[HSE06 ΔSCF on r²SCAN+rVV10 geometries] α-cristobalite SiO2 (101) with silanol number α_OH = 4.9 nm⁻² (single silanols), C atom (in C6H17N3Zr; bonded to 2 H and N) of the adsorbed product of the step O-Zr(NMe2)3* + H → O-Zr(NMe2)2(NMeCH2)* + H2 (earlier: Zr(NMe2)4 binds at O-H and loses NMe2 as HNMe2), surface coverage 0.61 nm⁻² (remark: not checked against measurements; the product may have lower forms; about the mean of a spin-split line): core-level C 1s binding-energy shift (relative to C bonded to 3 H and N in gaseous Zr(NMe2)4, a mean over 8 such atoms) = -1.37 eV